{"formula": "Ca3Cu2Sn4", "sg": "C2/m", "xc": "r2SCAN meta-GGA", "elastic constant C46 [GPa]": -1.4}
{"formula": "Ba2USe2S2", "sg": "I4/mmm", "xc": "r2SCAN+rVV10", "electric field gradient Vzz at S [×10²¹ V/m²]": -3.11, "η of the EFG at S": 0.52, "absolute value of eQV_zz/h at the sulfur nucleus [MHz]": 5.22, "highest ν_NQR(S) [MHz]": 2.73}
{"formula": "Ga2SiTe", "sg": "I-42d", "xc": "r2SCAN+rVV10", "volume per atom [Å^3/atom]": 25}
{"formula": "Ta4AuGaC2", "sg": "P-6m2", "xc": "r2SCAN meta-GGA", "calculated band-gap energy [eV]": 0.0}
{"formula": "IrBrCl3", "sg": "Cc", "xc": "r2SCAN+rVV10", "density of electronic states at εF [per eV per atom]": 0.31}
{"formula": "Ca3USc2As6", "sg": "C2/m", "xc": "r2SCAN meta-GGA", "electron effective mass [m_e]": 15.00}
{"formula": "TiTaGeC", "sg": "P-6m2", "xc": "r2SCAN meta-GGA", "Ti 3d PDOS per atom integrated over occupied states": 2.9, "titanium 3d band centre (filled states only, Fermi level at zero) [eV]": -2.85, "Ta 5d PDOS per atom integrated over occupied states": 4.0, "tantalum 5d band centre (filled states only, Fermi level at zero) [eV]": -3.80, "Ge 4s PDOS per atom integrated over occupied states": 1.4, "germanium 4s band centre (filled states only, Fermi level at zero) [eV]": -9.10}
{"formula": "Zr4InAl", "sg": "C2/m", "xc": "r2SCAN meta-GGA", "elastic constant C11 [GPa]": 170, "elastic constant C12 [GPa]": 65.4, "elastic constant C13 [GPa]": 54.9, "elastic constant C22 [GPa]": 169, "elastic constant C23 [GPa]": 78.0, "elastic constant C33 [GPa]": 178}